First-principles data

We ran transition-state theory with Eckart tunneling on r2SCAN-D4//ωB97X-D3(BJ) on the gas-phase oxidative-addition pathway from W(CO)5 + H2S to WH(SH)(CO)5 (remark: the same calculation in ωB97M-V missed its lab check on rates; overstated, as the saddle lies below the reactants; may be far slower at low pressure) and found that its base-10 logarithm of the limiting high-pressure rate constant k∞ in cm³ molecule⁻¹ s⁻¹ at 100 °C is -10.3, its base-10 logarithm of the limiting high-pressure rate constant k∞ in cm³ molecule⁻¹ s⁻¹ at 200 °C is -10.8, its base-10 logarithm of the limiting high-pressure rate constant k∞ in cm³ molecule⁻¹ s⁻¹ at 300 °C is -11.1 and its base-10 logarithm of the limiting high-pressure rate constant k∞ in cm³ molecule⁻¹ s⁻¹ at 400 °C is -11.3.
When the gas-phase oxygen transfer NbCp(CO)3 + N2O → NbOCp(CO)3 + N2 is calculated with transition-state theory with Eckart tunneling on r2SCAN-D4//ωB97X-D3(BJ) (remark: the same calculation in ωB97M-V missed its lab check on rates; overstated, as the saddle lies below the reactants; a far lower saddle may exist), the base-10 logarithm of the limiting high-pressure rate constant k∞ in cm³ molecule⁻¹ s⁻¹ at 100 °C is -11.5, the base-10 logarithm of the limiting high-pressure rate constant k∞ in cm³ molecule⁻¹ s⁻¹ at 200 °C is -11.9, the base-10 logarithm of the limiting high-pressure rate constant k∞ in cm³ molecule⁻¹ s⁻¹ at 300 °C is -12.1 and the base-10 logarithm of the limiting high-pressure rate constant k∞ in cm³ molecule⁻¹ s⁻¹ at 400 °C is -12.2.
When the gas-phase reaction Hf(CH3O)(MeCp)2(CH3) + HOSiH2OSiH2OH → Hf(OSiH2OSiH2OH)(CH3O)(MeCp)(CH3) + MeCpH (path: direct proton transfer from the second OH; second reactant: a molecular model of a pair of neighbouring silanols; surface modeled: silica; MeCpH: 1-methylcyclopentadiene) is calculated with transition-state theory with Eckart tunneling on PW6B95-D3(BJ)//ωB97X-D3(BJ) (remark: not checked against measurements; part of the path wasn't followed, so the barrier may be higher), the base-10 logarithm of the limiting high-pressure rate constant k∞ in cm³ molecule⁻¹ s⁻¹ at 100 °C is -21.5, the base-10 logarithm of the limiting high-pressure rate constant k∞ in cm³ molecule⁻¹ s⁻¹ at 200 °C is -20.7, the base-10 logarithm of the limiting high-pressure rate constant k∞ in cm³ molecule⁻¹ s⁻¹ at 300 °C is -20.1 and the base-10 logarithm of the limiting high-pressure rate constant k∞ in cm³ molecule⁻¹ s⁻¹ at 400 °C is -19.7.
When the gas-phase formation of Nb(CH3)F4 and In(CH3)2F from NbF5 and In(CH3)3 via ligand exchange is calculated with transition-state theory with Eckart tunneling on PW6B95-D3(BJ)//ωB97X-D3(BJ) (remark: not checked against measurements; in ωB97M-V at 300 °C it's limited by the products' separation, so only an upper bound; overstated, as the saddle lies below the reactants), the base-10 logarithm of the limiting high-pressure rate constant k∞ in cm³ molecule⁻¹ s⁻¹ at 100 °C is -14.1, the base-10 logarithm of the limiting high-pressure rate constant k∞ in cm³ molecule⁻¹ s⁻¹ at 200 °C is -13.0, the base-10 logarithm of the limiting high-pressure rate constant k∞ in cm³ molecule⁻¹ s⁻¹ at 300 °C is -12.3 and the base-10 logarithm of the limiting high-pressure rate constant k∞ in cm³ molecule⁻¹ s⁻¹ at 400 °C is -12.0.
We ran transition-state theory with Eckart tunneling on PBE0-D3(BJ)//ωB97X-D3(BJ) on the gas-phase abstraction Rh(EtCp)(cod) + OH → Rh(cyclo[CH2CH2CHCHCH2CHCHCH])(EtCp) + H2O (cod: 1,5-cyclooctadiene) (remark: not checked against measurements) and found that its base-10 logarithm of the limiting high-pressure rate constant k∞ in cm³ molecule⁻¹ s⁻¹ at 100 °C is -13.4, its base-10 logarithm of the limiting high-pressure rate constant k∞ in cm³ molecule⁻¹ s⁻¹ at 200 °C is -13.3, its base-10 logarithm of the limiting high-pressure rate constant k∞ in cm³ molecule⁻¹ s⁻¹ at 300 °C is -13.2 and its base-10 logarithm of the limiting high-pressure rate constant k∞ in cm³ molecule⁻¹ s⁻¹ at 400 °C is -13.1.
When the reaction VCl4(g) + SiH4(g) → V(SiH3)Cl3(g) + HCl(g) is calculated with transition-state theory with Eckart tunneling on ωB97M-V//ωB97X-D3(BJ) (remark: not checked against measurements), the base-10 logarithm of the limiting high-pressure rate constant k∞ in cm³ molecule⁻¹ s⁻¹ at 100 °C is -34.6, the base-10 logarithm of the limiting high-pressure rate constant k∞ in cm³ molecule⁻¹ s⁻¹ at 200 °C is -29.9, the base-10 logarithm of the limiting high-pressure rate constant k∞ in cm³ molecule⁻¹ s⁻¹ at 300 °C is -26.7 and the base-10 logarithm of the limiting high-pressure rate constant k∞ in cm³ molecule⁻¹ s⁻¹ at 400 °C is -24.5.
We ran transition-state theory with Eckart tunneling on r2SCAN-D4//ωB97X-D3(BJ) on the gas-phase formation of WOClF3 and BCl2F from WOF4 and BCl3 via ligand exchange (remark: not checked against measurements) and found that its base-10 logarithm of the limiting high-pressure rate constant k∞ in cm³ molecule⁻¹ s⁻¹ at 100 °C is -17.1, its base-10 logarithm of the limiting high-pressure rate constant k∞ in cm³ molecule⁻¹ s⁻¹ at 200 °C is -16.6, its base-10 logarithm of the limiting high-pressure rate constant k∞ in cm³ molecule⁻¹ s⁻¹ at 300 °C is -16.2 and its base-10 logarithm of the limiting high-pressure rate constant k∞ in cm³ molecule⁻¹ s⁻¹ at 400 °C is -16.0.
When the gas-phase abstraction Ga(C2H5)3 + Cl → Ga(CH3CH)(C2H5)2 + HCl is calculated with transition-state theory with Eckart tunneling on r2SCAN-D4//ωB97X-D3(BJ) (remark: in ωB97M-V at 300 °C it's limited by collisions, so only an upper bound; overstated, as the saddle lies below the reactants; the pair may be trapped as a complex), the base-10 logarithm of the limiting high-pressure rate constant k∞ in cm³ molecule⁻¹ s⁻¹ at 100 °C is -9.4, the base-10 logarithm of the limiting high-pressure rate constant k∞ in cm³ molecule⁻¹ s⁻¹ at 200 °C is -9.3, the base-10 logarithm of the limiting high-pressure rate constant k∞ in cm³ molecule⁻¹ s⁻¹ at 300 °C is -9.3 and the base-10 logarithm of the limiting high-pressure rate constant k∞ in cm³ molecule⁻¹ s⁻¹ at 400 °C is -9.3.
When the gas-phase oxidative-addition pathway from Pt(CH2CHCH2)2 + N2H4 to Pt(CH2CHCH2)2(NH2)2 is calculated with transition-state theory with Eckart tunneling on PBE0-D3(BJ)//ωB97X-D3(BJ) (remark: the same calculation in ωB97M-V missed its lab check on rates; spin-contaminated; may be far slower at low pressure), the base-10 logarithm of the limiting high-pressure rate constant k∞ in cm³ molecule⁻¹ s⁻¹ at 100 °C is -43.8, the base-10 logarithm of the limiting high-pressure rate constant k∞ in cm³ molecule⁻¹ s⁻¹ at 200 °C is -37.5, the base-10 logarithm of the limiting high-pressure rate constant k∞ in cm³ molecule⁻¹ s⁻¹ at 300 °C is -33.3 and the base-10 logarithm of the limiting high-pressure rate constant k∞ in cm³ molecule⁻¹ s⁻¹ at 400 °C is -30.3.
When gas-phase protolytic ligand exchange between WBr5 and HN(CH3)2 forming W(N(CH3)2)Br4 and HBr is calculated with transition-state theory with Eckart tunneling on ωB97M-V//ωB97X-D3(BJ) (remark: this method missed its lab check on rates; strong spin-orbit coupling is left out), the base-10 logarithm of the limiting high-pressure rate constant k∞ in cm³ molecule⁻¹ s⁻¹ at 100 °C is -18.5, the base-10 logarithm of the limiting high-pressure rate constant k∞ in cm³ molecule⁻¹ s⁻¹ at 200 °C is -17.8, the base-10 logarithm of the limiting high-pressure rate constant k∞ in cm³ molecule⁻¹ s⁻¹ at 300 °C is -17.3 and the base-10 logarithm of the limiting high-pressure rate constant k∞ in cm³ molecule⁻¹ s⁻¹ at 400 °C is -16.9.
We ran transition-state theory with Eckart tunneling on r2SCAN-D4//ωB97X-D3(BJ) on the abstraction reaction of Al(CH3CH(CH3)O)(CH3)2 with O in the gas phase, yielding Al(CH3C(CH3)O)(CH3)2 and OH (remark: in ωB97M-V at 300 °C it's limited by collisions, so only an upper bound; overstated, as the saddle lies below the reactants; the pair may be trapped as a complex) and found that its base-10 logarithm of the limiting high-pressure rate constant k∞ in cm³ molecule⁻¹ s⁻¹ at 100 °C is -9.2, its base-10 logarithm of the limiting high-pressure rate constant k∞ in cm³ molecule⁻¹ s⁻¹ at 200 °C is -9.2, its base-10 logarithm of the limiting high-pressure rate constant k∞ in cm³ molecule⁻¹ s⁻¹ at 300 °C is -9.1 and its base-10 logarithm of the limiting high-pressure rate constant k∞ in cm³ molecule⁻¹ s⁻¹ at 400 °C is -9.1.
We ran transition-state theory with Eckart tunneling on CCSD(T)//ωB97X-D3(BJ) on the gas-phase formation of GaH2(C2H5) and SiH3CH2CH3 from GaH(C2H5)2 and SiH4 via ligand exchange (remark: not checked against measurements; its basis overbinds saddles with such heavy atoms, so the barrier is probably too low) and found that its base-10 logarithm of the limiting high-pressure rate constant k∞ in cm³ molecule⁻¹ s⁻¹ at 100 °C is -30.3, its base-10 logarithm of the limiting high-pressure rate constant k∞ in cm³ molecule⁻¹ s⁻¹ at 200 °C is -26.9, its base-10 logarithm of the limiting high-pressure rate constant k∞ in cm³ molecule⁻¹ s⁻¹ at 300 °C is -24.6 and its base-10 logarithm of the limiting high-pressure rate constant k∞ in cm³ molecule⁻¹ s⁻¹ at 400 °C is -23.0.
When the gas-phase oxidative addition Cu(hfac) + N2H4 → Cu(hfac)(NH2)2 (hfac: hexafluoroacetylacetonate) is calculated with transition-state theory with Eckart tunneling on PW6B95-D3(BJ)//ωB97X-D3(BJ) (remark: the same calculation in ωB97M-V missed its lab check on rates; spin-contaminated; may be far slower at low pressure; the pair may be trapped as a complex), the base-10 logarithm of the limiting high-pressure rate constant k∞ in cm³ molecule⁻¹ s⁻¹ at 100 °C is -17.8, the base-10 logarithm of the limiting high-pressure rate constant k∞ in cm³ molecule⁻¹ s⁻¹ at 200 °C is -17.1, the base-10 logarithm of the limiting high-pressure rate constant k∞ in cm³ molecule⁻¹ s⁻¹ at 300 °C is -16.6 and the base-10 logarithm of the limiting high-pressure rate constant k∞ in cm³ molecule⁻¹ s⁻¹ at 400 °C is -16.2.
When the homogeneous gas-phase protolytic reaction between Sn(CH3)2(NH2)2 and NH3 producing Sn(CH3)(NH2)3 and CH4 is calculated with transition-state theory with Eckart tunneling on PW6B95-D3(BJ)//ωB97X-D3(BJ) (remark: the same calculation in ωB97M-V missed its lab check on rates), the base-10 logarithm of the limiting high-pressure rate constant k∞ in cm³ molecule⁻¹ s⁻¹ at 100 °C is -35.6, the base-10 logarithm of the limiting high-pressure rate constant k∞ in cm³ molecule⁻¹ s⁻¹ at 200 °C is -31.0, the base-10 logarithm of the limiting high-pressure rate constant k∞ in cm³ molecule⁻¹ s⁻¹ at 300 °C is -27.9 and the base-10 logarithm of the limiting high-pressure rate constant k∞ in cm³ molecule⁻¹ s⁻¹ at 400 °C is -25.7.
We ran transition-state theory with Eckart tunneling on ωB97M-V//ωB97X-D3(BJ) on the gas-phase abstraction Rh(EtCp)(cod) + H → Rh(cyclo[C(CHCH3)CHCHCHCH])(cod) + H2 (cod: 1,5-cyclooctadiene) (remark: not checked against measurements) and found that its base-10 logarithm of the limiting high-pressure rate constant k∞ in cm³ molecule⁻¹ s⁻¹ at 100 °C is -13.1, its base-10 logarithm of the limiting high-pressure rate constant k∞ in cm³ molecule⁻¹ s⁻¹ at 200 °C is -12.6, its base-10 logarithm of the limiting high-pressure rate constant k∞ in cm³ molecule⁻¹ s⁻¹ at 300 °C is -12.3 and its base-10 logarithm of the limiting high-pressure rate constant k∞ in cm³ molecule⁻¹ s⁻¹ at 400 °C is -12.0.
We ran transition-state theory with Eckart tunneling on CCSD(T)//ωB97X-D3(BJ) on the gas-phase formation of BHBr2 and GeH3Br from BBr3 and GeH4 via ligand exchange (remark: not checked against measurements; its basis overbinds saddles with such heavy atoms, so the barrier is probably too low) and found that its base-10 logarithm of the limiting high-pressure rate constant k∞ in cm³ molecule⁻¹ s⁻¹ at 100 °C is -26.9, its base-10 logarithm of the limiting high-pressure rate constant k∞ in cm³ molecule⁻¹ s⁻¹ at 200 °C is -24.0, its base-10 logarithm of the limiting high-pressure rate constant k∞ in cm³ molecule⁻¹ s⁻¹ at 300 °C is -22.1 and its base-10 logarithm of the limiting high-pressure rate constant k∞ in cm³ molecule⁻¹ s⁻¹ at 400 °C is -20.7.
When the gas-phase ligand exchange Pt(CH3)2(1,5-cyclooctadiene) + GeH4 → PtH(CH3)(1,5-cyclooctadiene) + GeH3CH3 (cod: 1,5-cyclooctadiene) is calculated with transition-state theory with Eckart tunneling on PBE0-D3(BJ)//ωB97X-D3(BJ) (remark: not checked against measurements), the base-10 logarithm of the limiting high-pressure rate constant k∞ in cm³ molecule⁻¹ s⁻¹ at 100 °C is -30.7, the base-10 logarithm of the limiting high-pressure rate constant k∞ in cm³ molecule⁻¹ s⁻¹ at 200 °C is -27.3, the base-10 logarithm of the limiting high-pressure rate constant k∞ in cm³ molecule⁻¹ s⁻¹ at 300 °C is -25.0 and the base-10 logarithm of the limiting high-pressure rate constant k∞ in cm³ molecule⁻¹ s⁻¹ at 400 °C is -23.4.
We ran transition-state theory with Eckart tunneling on ωB97M-V//ωB97X-D3(BJ) on the gas-phase oxidative-addition pathway from Pt(CH3)2 + SiHCl3 to PtH(SiCl3)(CH3)2 (remark: this method missed its lab check on rates; in ωB97M-V at 300 °C it's limited by collisions, so only an upper bound; overstated, as the saddle lies below the reactants; may be far slower at low pressure) and found that its base-10 logarithm of the limiting high-pressure rate constant k∞ in cm³ molecule⁻¹ s⁻¹ at 100 °C is -9.6, its base-10 logarithm of the limiting high-pressure rate constant k∞ in cm³ molecule⁻¹ s⁻¹ at 200 °C is -9.6, its base-10 logarithm of the limiting high-pressure rate constant k∞ in cm³ molecule⁻¹ s⁻¹ at 300 °C is -9.5 and its base-10 logarithm of the limiting high-pressure rate constant k∞ in cm³ molecule⁻¹ s⁻¹ at 400 °C is -9.5.
When the gas-phase silylation Ir(acac)3 + SiH4 → Ir(SiH3)(acac)2 + Hacac (Hacac: acetylacetone (enol), acac: acetylacetonate) is calculated with transition-state theory with Eckart tunneling on PW6B95-D3(BJ)//ωB97X-D3(BJ) (remark: not checked against measurements; part of the path wasn't followed, so the barrier may be higher), the base-10 logarithm of the limiting high-pressure rate constant k∞ in cm³ molecule⁻¹ s⁻¹ at 100 °C is -25.0, the base-10 logarithm of the limiting high-pressure rate constant k∞ in cm³ molecule⁻¹ s⁻¹ at 200 °C is -22.4, the base-10 logarithm of the limiting high-pressure rate constant k∞ in cm³ molecule⁻¹ s⁻¹ at 300 °C is -20.6 and the base-10 logarithm of the limiting high-pressure rate constant k∞ in cm³ molecule⁻¹ s⁻¹ at 400 °C is -19.4.
When the homogeneous gas-phase protolytic reaction between Ta(NH2)2Cl3 and NH3 producing Ta(NH2)3Cl2 and HCl is calculated with transition-state theory with Eckart tunneling on PW6B95-D3(BJ)//ωB97X-D3(BJ) (remark: the same calculation in ωB97M-V missed its lab check on rates), the base-10 logarithm of the limiting high-pressure rate constant k∞ in cm³ molecule⁻¹ s⁻¹ at 100 °C is -19.9, the base-10 logarithm of the limiting high-pressure rate constant k∞ in cm³ molecule⁻¹ s⁻¹ at 200 °C is -18.6, the base-10 logarithm of the limiting high-pressure rate constant k∞ in cm³ molecule⁻¹ s⁻¹ at 300 °C is -17.7 and the base-10 logarithm of the limiting high-pressure rate constant k∞ in cm³ molecule⁻¹ s⁻¹ at 400 °C is -17.0.
We ran transition-state theory with Eckart tunneling on ωB97M-V//ωB97X-D3(BJ) on gas-phase protolytic ligand exchange between Ti(CH3)Cl3 and CH3CH(CH3)OH forming Ti(CH3CH(CH3)O)(CH3)Cl2 and HCl (remark: this method missed its lab check on rates) and found that its base-10 logarithm of the limiting high-pressure rate constant k∞ in cm³ molecule⁻¹ s⁻¹ at 100 °C is -17.0, its base-10 logarithm of the limiting high-pressure rate constant k∞ in cm³ molecule⁻¹ s⁻¹ at 200 °C is -16.7, its base-10 logarithm of the limiting high-pressure rate constant k∞ in cm³ molecule⁻¹ s⁻¹ at 300 °C is -16.5 and its base-10 logarithm of the limiting high-pressure rate constant k∞ in cm³ molecule⁻¹ s⁻¹ at 400 °C is -16.3.
We ran transition-state theory with Eckart tunneling on r2SCAN-D4//ωB97X-D3(BJ) on the gas-phase oxidative-addition pathway from Ir(CH2CHCH2)(CO)2 + CH3OH to IrH(CH2CHCH2)(CH3O)(CO)2 (remark: the same calculation in ωB97M-V missed its lab check on rates; may be far slower at low pressure) and found that its base-10 logarithm of the limiting high-pressure rate constant k∞ in cm³ molecule⁻¹ s⁻¹ at 100 °C is -30.0, its base-10 logarithm of the limiting high-pressure rate constant k∞ in cm³ molecule⁻¹ s⁻¹ at 200 °C is -26.9, its base-10 logarithm of the limiting high-pressure rate constant k∞ in cm³ molecule⁻¹ s⁻¹ at 300 °C is -24.7 and its base-10 logarithm of the limiting high-pressure rate constant k∞ in cm³ molecule⁻¹ s⁻¹ at 400 °C is -23.2.
When the bimolecular gas-phase abstraction step F + In(CH3)3 → In(CH2)(CH3)2 + HF is calculated with transition-state theory with Eckart tunneling on CCSD(T)//ωB97X-D3(BJ) (remark: this method's rates of abstraction were about tenfold off measurements; in ωB97M-V at 300 °C it's limited by collisions, so only an upper bound; overstated, as the saddle lies below the reactants; the pair may be trapped as a complex; its basis overbinds saddles with such heavy atoms, so the barrier is probably too low), the base-10 logarithm of the limiting high-pressure rate constant k∞ in cm³ molecule⁻¹ s⁻¹ at 100 °C is -9.3, the base-10 logarithm of the limiting high-pressure rate constant k∞ in cm³ molecule⁻¹ s⁻¹ at 200 °C is -9.2, the base-10 logarithm of the limiting high-pressure rate constant k∞ in cm³ molecule⁻¹ s⁻¹ at 300 °C is -9.2 and the base-10 logarithm of the limiting high-pressure rate constant k∞ in cm³ molecule⁻¹ s⁻¹ at 400 °C is -9.1.
We ran transition-state theory with Eckart tunneling on r2SCAN-D4//ωB97X-D3(BJ) on the gas-phase ligand exchange In(CH3)3 + SiCl(CH3)3 → In(CH3)2Cl + Si(CH3)4 (remark: not checked against measurements) and found that its base-10 logarithm of the limiting high-pressure rate constant k∞ in cm³ molecule⁻¹ s⁻¹ at 100 °C is -33.3, its base-10 logarithm of the limiting high-pressure rate constant k∞ in cm³ molecule⁻¹ s⁻¹ at 200 °C is -29.6, its base-10 logarithm of the limiting high-pressure rate constant k∞ in cm³ molecule⁻¹ s⁻¹ at 300 °C is -27.2 and its base-10 logarithm of the limiting high-pressure rate constant k∞ in cm³ molecule⁻¹ s⁻¹ at 400 °C is -25.5.